Simulation summary

EAM (force field) predicts that the (101) surface of AgCu2Al2 in P4/mbm (10.3 Å film) has a surface energy of 1.34 J/m². PBEsol predicts that the (001) surface of Ba1 Se2 Te1 in C2/c (3.6 Å slab) has a surface energy of 0.29 J/m². PBEsol predicts that the (10-11) surface of La2Pd6In in P-3m1 (11.6 Å film) has a surface energy of 1.21 J/m². PBEsol gives the (010) surface of Pd1 Rh5 Y6 in Cmmm (21.5 Å slab) a surface energy of 1.39 J/m². r²SCAN+D4 predicts that the (110) surface of Cu2 F6 La1 in C2/m (7.4 Å slab) has a surface energy of 0.41 J/m². SevenNet-0 (machine-learned potential) gives the (11-20) surface of InAl3N4 in R3m (8.0 Å film) a surface energy of 1.52 J/m². r²SCAN+rVV10 predicts that the (10$\bar{1}$0) surface of Co1 Ge1 Ni1 in P$\bar{6}$2m (22.8 Å slab) (remark: doubtful: it includes the strain energy of another functional's geometry) has a surface energy of 1.53 J/m². r²SCAN+SOC gives the (101) surface of Mo1 Ru1 V1 in P4/nmm (11.5 Å slab) (remark: doubtful: it includes the strain energy of another functional's geometry) a surface energy of 3.16 J/m². LDA predicts that the (10$\bar{1}$0) surface of Pd2 Pt1 Zn3 Zr3 in P$\bar{6}$2m (18.5 Å slab) (remark: doubtful: it includes the strain energy of another functional's geometry) has a surface energy of 2.38 J/m². PBEsol predicts that the (100) surface of Pd2 Sb1 Sr1 in Pnma (7.8 Å slab) has a surface energy of 1.07 J/m². PET-OMAD-S (machine-learned potential) predicts that the (100) surface of Mo1 Nb1 W4 in C2/m (11.7 Å slab) has a surface energy of 3.56 J/m². AM05 predicts that the (001) surface of Ni1 S4 V2 in C2/m (15.6 Å slab) (remark: doubtful: it includes the strain energy of another functional's geometry) has a surface energy of 1.78 J/m². HSE06 gives the (10-11) surface of Pd2AuBi4 in R-3m (11.8 Å film) (remark: doubtful: it includes the strain energy of another functional's geometry) a surface energy of 0.45 J/m². HSE06 gives the (100) surface of Ga1 Rh1 Zr4 in I422 (6.6 Å slab) (remark: doubtful: it includes the strain energy of another functional's geometry) a surface energy of 1.85 J/m². MACE-MPA-0 (machine-learned potential) predicts that the (0001) surface of Pt3 Te8 in R$\bar{3}$ (10.8 Å slab) has a surface energy of 0.36 J/m². BEEF-vdW predicts that the (10$\bar{1}$0) surface of In2 S1 in P31m (5.7 Å slab) (remark: doubtful: it includes the strain energy of another functional's geometry) has a surface energy of 0.20 J/m².